First-principles data

According to HSE06+D3, BiSe2 (space group C2/m) has an E_f of -0.3 eV atom⁻¹.
At the HSE06+D3 level, rhombohedral CdAlBiTe (space group No. 160) shows an E_f of -0.2 eV atom⁻¹.
According to r2SCAN+rVV10, triclinic Sr14Nb6O29 (space group No. 1) has an E_f of -3.2 eV atom⁻¹.
According to DFT-r2SCAN, tetragonal Li2EuSiS4 (space group No. 121) has an E_f of -1.6 eV atom⁻¹.
At the DFT-r2SCAN level, tetragonal TbCo9Si2 (space group No. 141) shows an E_f of -0.2 eV atom⁻¹.
At the DFT-PBEsol level, rhombohedral Nb5Al2C3 (space group No. 166) shows an E_f of -0.6 eV atom⁻¹.
According to DFT-r2SCAN, orthorhombic YRu2Al10 (space group No. 63) has an E_f of -0.6 eV atom⁻¹.
According to DFT-r2SCAN, rhombohedral Hf3NbC2N2 (space group No. 166) has an E_f of -1.4 eV atom⁻¹.
According to r2SCAN+rVV10, tetragonal SrTi2Bi2O (space group No. 123) has an E_f of -1.4 eV atom⁻¹.
According to DFT-r2SCAN, rhombohedral NbW4 (space group No. 166) has an E_f of -0.1 eV atom⁻¹.
At the DFT-r2SCAN level, rhombohedral Li3CuF6 (space group No. 148) shows an E_f of -2.6 eV atom⁻¹.
At the DFT-r2SCAN level, spinel CuCr2Se4 shows an E_f of -0.7 eV atom⁻¹.
At the DFT-r2SCAN level, Ba2HfS4 (space group I4/mmm) shows an E_f of -2.2 eV atom⁻¹.
At the DFT-r2SCAN level, hexagonal MoOs3 (space group No. 194) shows an E_f of -0.1 eV atom⁻¹.
At the DFT-HSE06 level, tetragonal Mg2ZnN2 (space group No. 139) shows an E_f of -0.6 eV atom⁻¹.
At the DFT-r2SCAN level, Cs3Rb(O2)4 (space group I-42m) shows an E_f of -0.9 eV atom⁻¹.
At the DFT-r2SCAN level, Sc2SiTe (space group I41/amd) shows an E_f of -1.0 eV atom⁻¹.
According to r2SCAN+U, CuCd2(PO4)2 (space group P-1) has an E_f of -2.0 eV atom⁻¹.
At the r2SCANh level, monoclinic Ag2Ga2Se3S (space group No. 5) shows an E_f of -0.6 eV atom⁻¹.
According to DFT-r2SCAN, Nb2Co21B6 (space group Fm-3m) has an E_f of -0.2 eV atom⁻¹.
According to DFT-r2SCAN, orthorhombic ZrBi (space group No. 63) has an E_f of -0.5 eV atom⁻¹.
At the DFT-HSE06 level, tetragonal Cd2Ge7O16 (space group No. 117) shows an E_f of -1.6 eV atom⁻¹.
At the r2SCAN+rVV10 level, triclinic Y4Al4O11 (space group No. 1) shows an E_f of -3.5 eV atom⁻¹.
At the DFT-r2SCAN level, orthorhombic NaSrGaF6 (space group No. 19) shows an E_f of -3.4 eV atom⁻¹.